Computed values

At the DFT (r2SCAN) level, Br3 Cs1 Cu2 [Cmcm] (uniaxial strain ∥ [010]: +0.5%) shows a CBM effective mass of 0.35 m0.